[HSE06-D3(BJ)//r2SCAN+rVV10] a-SiO2 with a surface Si-CH3 concentration of 4.1 × 10¹⁴ cm⁻², etch step (*O)2Si(CH3)2 + HF(g) + H2O(g) → (*O)SiF(CH3)2 + *OH + H2O(g) (HF breaking the Si-O back bond, with H2O as the proton's relay), site: Si, initial bonds: O 1.64 Å, O 1.65 Å, C 1.84 Å, C 1.85 Å, bond broken: 1.65 Å, cell area: 1.45 nm² (remark: may include the release of crowding strain; one patch of a glass that a learned potential made; one site of one small amorphous model): computed E_g (thin slab with surface states, after the step, any gaseous product desorbed) = 6.92 eV, highest occupied orbital energy ε_HOMO of the slab relative to E_vac (post-step, any volatile product removed) = -8.02 eV, bottom of the slab's unoccupied states relative to vacuum at the end of the step, with any evolved gas removed = -1.10 eV
[rev-vdW-DF2] bare Ru(0001) surface, ordered monolayer of the carboxylic acid C13H23F3O2 (R-COOH → RCOO* + ½ H2, R = 12,12,12-trifluorododecyl), 4.54 × 10¹⁴ molecules/cm², 2 per cell: number of gauche defects in the chains = 0 per cell, average number of bonds formed with the substrate = 2 per molecule, average length of the bonds between the molecule's oxygen and surface ruthenium = 2.09 Å
[HSE06 ΔSCF on r2SCAN+rVV10 geometries] clean (001) face of HfO2 in the monoclinic phase, C atom (bonded to H, N and C; one of 2 alike) of intact adsorbed pyridine, surface concentration Γ = 0.95 nm⁻² (remark: its lab check passed, but had no case like this; the surface is metastable, as it has a lower form; a bond of the surface opens): C 1s binding energy (referenced to the vacuum level of the adsorbate-free surface, calibrated to one measured line) = 291.88 eV
[r2SCAN ΔSCF] reduced-density amorphous InGaZnO4 (ρ = 5.53 g cm⁻³), Zn atom (with a share of the trapped electrons; neighbours O at 1.90 and 1.94 Å; nearest metal Ga at 2.57 Å; 1.44 Å from the defect) at an O vacancy (charge 0; the missing O was bonded to 1 In, 1 Ga and 1 Zn; nearest metals Zn at 1.4 Å, Ga at 1.7 Å, In at 1.9 Å, Zn at 2.8 Å and Zn at 3.4 Å) (remark: not checked against measurements; a learned potential made the glass): Zn 2p binding energy relative to the average for zinc in the defect-free film = 0.37 eV